tetragonal ordered Sr0.5Ca0.5 (space group P4/mmm) was studied in GGA-PBE, where its enthalpy of mixing ΔH_mix with respect to pure Fm-3m calcium and Fm-3m strontium equals 17.16 meV atom⁻¹.